Simulation summary

We ran r2SCAN+rVV10 on amorphous Si0.51Li0.34Ge0.15O1.49 (remark: a learned potential made the glass) and found that its density ρ is 2.73 g cm⁻³.
We ran r2SCAN+rVV10 on amorphous Si0.89Na0.11Ox (remark: a learned potential made the glass) and found that its density ρ is 2.323 g cm⁻³, its elastic modulus is 69.722 GPa, its mean number of nearest neighbours around a cation is 4.173, its bond length (mean) is 1.740 Å and its formation energy E_f is -2.921 eV per atom.
When amorphous Hf0.54Ti0.22Ta0.13Zr0.11O2.06 is calculated with r2SCAN+rVV10 (remark: a learned potential made the glass), the density ρ is 7.81 g cm⁻³.
When amorphous Na2O-K2O-BaO-Al2O3-SiO2-P2O5 (molar ratio 9.2:10.9:12.3:8.1:2.4:57.2) is calculated with r2SCAN+rVV10 (remark: a learned potential made the glass), the density ρ is 2.74 g cm⁻³.
When amorphous Si0.67Al0.33O1.83 is calculated with r2SCAN+rVV10 (remark: a learned potential made the glass), the density ρ is 2.30 g cm⁻³.
We ran r2SCAN+rVV10 on amorphous Nb0.66Ti0.21Ta0.13O2.4 (remark: a learned potential made the glass) and found that its density ρ is 4.61 g cm⁻³.
When amorphous Si53Y30La17 oxide is calculated with r2SCAN+rVV10 (remark: a learned potential made the glass), the density ρ is 4.06 g cm⁻³.
When amorphous Ta65Ir21Si14 is calculated with r²SCAN (remark: a learned potential made the glass), the density ρ is 15.901 g cm⁻³, the average CN is 12.337, the bond length (mean) is 2.897 Å and the formation energy E_f is -0.316 eV per atom.